Calculated properties

the gas-phase insertion SnCl2 + GeH2 → Sn(GeH2Cl)Cl / ωB97X-D3(BJ) (remark: the bond is only partly broken in the product) / reaction entropy change ΔS at 298 K and a pressure of 1 bar -149.4 J/(mol K) / zero-point energy correction to the reaction enthalpy 13.4 kJ/mol
clean Ta(110), surface Ta atom (bonded to 2 H and 10 Ta, and to Si of the adsorbate; 0.2 Å above the adsorbate-free surface's top heavy atom) beside the adsorbed product of the step SiH4 → SiH3* + H*, at a coverage of 0.81/nm² / r²SCAN ΔSCF on r²SCAN+rVV10 geometries (remark: its lab check passed, but had no case like this; the product may have lower forms) / Ta 4f7/2 BE (vs. E$_{F}$, one-point calibration to experiment) 22.17 eV / Ta 4f7/2 core-level shift with respect to the substrate line 0.60 eV / initial-state contribution to the Ta 4f7/2 core-level shift relative to the substrate peak 0.61 eV / Ta 4f7/2 core-level shift from the substrate line (final-state part only) -0.01 eV
Ni(EtCp)2 adsorbed on Ni/Si-terminated NiSi(111) precovered with 2.6 H per nm², A = 1.54 nm² / rev-vdW-DF2 / net adsorbate charge (Bader partitioning of the electron density) -0.92 e / work-function difference between the surface with and without the adsorbate -0.59 eV / harmonic ν$_{max}$ of the adsorbate 3152 cm^-1
clean (100) surface of germanium with p(2×2) ordering of buckled dimers, Cl atom (in Cl3Ti; bonded to Ti; Cl-Ti 2.17 Å) of the adsorbed product of the step TiCl4 → TiCl3* + Cl*, at a coverage of 0.78/nm² / HSE06 ΔSCF on r²SCAN+rVV10 geometries (remark: its lab check passed, but had no case like this; the product may have lower forms; less sure, as electrons probably drifted into a level that the hole pulls down) / Cl 2p3/2 BE (vs. E$_{vac}$ of the adsorbate-free surface, one-point calibration to experiment) 203.50 eV
wurtzite GaN in P63mc, Fe on Ga's site next to interstitial Be, charge +1, Cs symmetry, local vibrational mode: the 3rd highest of 7, in a phonon gap / r2SCAN meta-GGA / mode kinetic energy fraction on N at 1.64 Å from the defect Be atom (higher value of 2 such neighbors) 0.33 / fraction of the mode's kinetic energy on an N atom 1.64 Å from the defect's Be (smaller fraction of 2 such atoms) 0.31 / kinetic energy distribution (KED) fraction for the Be atom in the defect 0.10 / modal KE fraction (N neighbour, 1.79 Å from defect Be) 0.04
the reaction HCOOH* → HCO* + OH* on Ru(0001) precovered with 4.9 C2H5 per nm², 1.02 nm² cell / harmonic transition-state theory on RPBE//rev-vdW-DF2 (remark: the layer has a lower arrangement that the search missed; the search may have missed a lower arrangement of the layer; any barrier to entering the layer is left out) / decadic logarithm of the reactive sticking coefficient at 300 °C in the absence of blocking by the layer -13.9
amorphous oxide with a metal composition of In:Ga:Zn = 2:1:3, O atom (bonded to 1 In, 1 Ga and 2 Zn; 3.19 Å from the defect) at an O vacancy holding one H (charge +1; as H on metal; the missing O was bonded to 2 In, 1 Ga and 1 Zn; nearest metals Ga at 1.7 Å, In at 2.2 Å, In at 2.5 Å, Zn at 2.5 Å and Ga at 3.2 Å) / HSE06 on r²SCAN geometries (remark: such values missed their lab check; a learned potential made the glass) / C_Q(¹⁷O) 1.91 MHz
N vacancy near the interface of pseudomorphic Al$_{0.5}$Ga$_{0.5}$N on GaN(0001), 4.1 Å into Al$_{0.5}$Ga$_{0.5}$N from interface 2, N-face (000$\bar{1}$) GaN against Al$_{0.5}$Ga$_{0.5}$N, site bonded to 2 Al + 2 Ga / HSE06 hybrid DFT (remark: one site in one model; a metastable level; this method missed its lab check) / E$_{T}$,vert(+3→+2) − E$_{V}$(GaN) 1.50 eV / relaxation energy after the vertical transition from charge +3 to +2 1.08 eV / total mass-weighted displacement, +3/+2 3.7 amu^½ Å
aqueous Ge-O scission with H$_{2}$O$_{2}$ as the etching species (no O-O cleavage, GeF$_{3}$-OGe(OH)$_{3}$ cluster for GeO$_{2}$), associative pathway, 3 additional explicit waters, etchant concentration 1 mol/L / ωB97M-V/SMD//B3LYP-D4 (remark: this method missed its lab check; the change with temperature is unreliable) / Δ‡G at 80 °C (greatest increase from the reactants or any preceding local minimum, counting those off the path) 47.0 kJ/mol / log₁₀(k$_{TST}$/s⁻¹) per bond (80 °C, [etchant] = 1 M) 5.9
the aqueous cleavage of the Ge-O bond of GeH(SiH3)2-OH (a cluster model of SiGe) by HCl, 3 further explicit waters, etchant at 1 mol/L, its parts already together, associative path / ωB97M-V/SMD//B3LYP-D4 (remark: this method missed its lab check) / ΔG of the reactant complex vs. separated reactants (25 °C) 8.1 kJ/mol / Gibbs free energy of the first transition state (Ge-Cl bond formation and 2 H transfers) relative to the separated reactants at 25 °C 15.8 kJ/mol / G(adduct intermediate) − G(separated reactants) at 25 °C -17.5 kJ/mol / Gibbs energy ΔG of the post-reactive complex relative to the reactants at infinite separation (25 °C) -17.0 kJ/mol
B diffusion along the coincidence interface of Cu(111) with bcc Ta(110), matched at 14:10 surface cells, rotated by 10.2°, Ta strained by 3.1% and -2.7% / RPBE (remark: the same calculation in r2SCAN missed its lab check; an idealized interface) / energy difference between substitutional B and the most stable state of B there 1.10 eV / energy difference between interstitial B and the most stable state of B there 0.00 eV
Al(CH$_{3}$CH(CH$_{2}$)CH$_{3}$)2(EtCp) adsorbed on Al/Ru-terminated RuAl(110) / detailed balance with unit sticking on rev-vdW-DF2 (remark: this method missed its lab check on binding energies; an adsorbate's ring lies on the surface, and has nearly left its metal; some starts fell apart, so it may be short-lived) / log10 of the rate constant for desorption in s⁻¹ at 200 °C -17.2 / log10 of the rate constant for desorption in s⁻¹ at 300 °C -10.4 / log10 of the rate constant for desorption in s⁻¹ at 400 °C -5.6
gaseous SiMe2(CF3), name: dimethyl(trifluoromethyl)silicon / G0W0@ωB97X-D3(BJ)//ωB97X-D3(BJ) (remark: not checked against measurements) / binding energy of occupied level 19 counted down from the HOMO, degenerate levels counted once 22.9 eV / binding energy of occupied level 20 counted down from the HOMO, degenerate levels counted once 23.5 eV / binding energy of occupied level 21 counted down from the HOMO, degenerate levels counted once 37.6 eV / binding energy of occupied level 22 counted down from the HOMO, degenerate levels counted once 40.2 eV
reaction CoCp2* → Co(cyclo[CCHCHCHCH])(Cp)* + H* on Co/Si-terminated CoSi(100) precovered with 1.9 (Cp) per nm², A = 1.56 nm² / optB88-vdW//rev-vdW-DF2 (remark: the same calculation in rev-vdW-DF2 missed its lab check on clean surfaces' barriers) / E$_{a}$ from the adsorbed reactant 0.25 eV / TS energy shift, covered minus clean surface, gas-referenced -0.05 eV
initially bare amorphous HfO2, then modified (O replaced by 2 Cl: 7.5 per nm²), recoil ejection of HfCl4 from the surface, kick along the outward normal to the group HfCl4 as a whole with ligands that it shared with its neighbours, which has 2 Hf-Cl and 1 Cl-Hf bonds to the surface and whose Hf lies 1.39 Å below the highest atom, 1.19 nm² cell at 0 K, one trajectory after a recoil of 5.693 eV / r²SCAN molecular dynamics (remark: a learned potential made the glass) / net potential-energy increase ΔE$_{p}$ after 251.04 fs 2.09 eV / net potential-energy increase ΔE$_{p}$ after 299.03 fs 1.99 eV / net potential-energy increase ΔE$_{p}$ after 353.03 fs 2.25 eV / net potential-energy increase ΔE$_{p}$ after 410.03 fs 2.43 eV / net potential-energy increase ΔE$_{p}$ after 470.03 fs 2.55 eV / net potential-energy increase ΔE$_{p}$ after 536.03 fs 2.76 eV
out-diffusion of H toward the ferromagnetic Ni(100) surface, hydrogen at 1.8 atoms/nm², resurfacing from the most favorable site at most 2.15 Å deep to the most favorable surface site, quantum tunneling not included / BEEF-vdW + harmonic transition-state theory on rescaled rev-vdW-DF2 geometries and vibrations (remark: the same calculation in rev-vdW-DF2 missed its lab check) / log₁₀ rate constant (s⁻¹) at 200 °C 9.2 / log₁₀ rate constant (s⁻¹) at 300 °C 9.9 / log₁₀ rate constant (s⁻¹) at 400 °C 10.4
the reaction SiH2Cl2* → SiHCl2* + H* on Si-terminated NbSi2(10-12) precovered with 6.5 Br per nm², 1.53 nm² cell / rev-vdW-DF2 (remark: this method missed its lab check on clean surfaces' barriers; the surface itself rearranges; the layer rearranges into a higher form than its reference, and a lower one may exist; it binds differently on the clean surface) / TS energy shift, covered minus clean surface, gas-referenced 1.66 eV
the third transition state in the aqueous cleavage of the Si-N bond of Si(NHSiH3)2(NH2)-NHSiH3 (a cluster model of silicon nitride) by HF with HCl, 3 further explicit waters, etchant at 1 mol/L, its parts already together, associative path; at this point: Si-N breaks / ωB97M-V/SMD//B3LYP-D4 / Wiberg index of the scissile Si–N bond to the leaving group 0.10 / charge of the central Si in Knizia's intrinsic atomic orbital scheme 1.85 e / intrinsic atomic orbital (IAO) charge of the departing nitrogen -1.01 e
Al(CH$_{3}$) on Al/Co-terminated CoAl(110) at an initial Al adatom coverage of 14.3 × 10¹⁴ cm⁻², A = 0.91 nm² / rev-vdW-DF2 / net adsorbate charge (Bader partitioning of the electron density) 0.27 e / work-function difference between the surface with and without the adsorbate 0.05 eV / harmonic ν$_{max}$ of the adsorbate 3009 cm^-1
transition-state structure for B diffusing into the Mo(100) slab, between the most favorable on-surface site and the most favorable site in the first 2.15 Å below the surface, 1.3 B atoms/nm² / rev-vdW-DF2 (remark: the saddle leads to a state with a displaced host atom) / vibrational wavenumber of B in the frozen host (lower of two modes normal to the path) 319 cm^-1 / B local vibrational mode (LVM) frequency, higher of two normal to the migration path, host frozen 575 cm^-1
amorphous Ta54Al36N10, melt-quenched, atoms at rest / PBEsol + Kubo-Greenwood (remark: the same calculation in r2SCAN missed its lab check on glasses; a learned potential made the glass) / ρ$_{res}$ 193 micro-ohm cm
the reaction Pt(CH3)3(Cp)* → Pt(CH2)(CH3)2(Cp)* + H* on Si-terminated PtSi(011) (axes b < a < c) precovered with 5.7 Cl per nm², 1.58 nm² cell / optB88-vdW//rev-vdW-DF2 (remark: the same calculation in rev-vdW-DF2 missed its lab check on clean surfaces' barriers; the surface itself rearranges; the layer rearranges into a higher form than its reference, and a lower one may exist; it binds differently on the clean surface) / TS energy shift, covered minus clean surface, gas-referenced 1.77 eV
beta-silicon nitride, Hf–O complex (Hf$_{\mathrm{Si}}$–O$_{\mathrm{i}}$), overall spin moment 0 μB when the defect charge is 0, 1 μB when it is -1 / DD-r²SCAN + one-dimensional multiphonon theory with HSE06 coupling (remark: a lower electronic state was found; one charge is never the lowest (negative U); the carrier changes its orbital on the way; one vibration describes it poorly; from an extrapolated curve; other routes probably dominate; such values missed their lab check badly, and real capture can be far faster) / direct nonradiative multiphonon electron capture cross section at room temperature, initial charge state 0 8.2e-17 cm²
ZB gallium(III) arsenide, As–Te complex (As$_{\mathrm{Ga}}$–Te$_{\mathrm{As}}$), charge 0, spin 1/2, about C3v symmetry, nucleus: As with 3 As at 2.51 Å, part of the defect and with the most spin / r²SCAN on HSE06 geometries / C$_{Q}$(⁷⁵As) -213 MHz / Voronoi spin population of the atom 0.338 electrons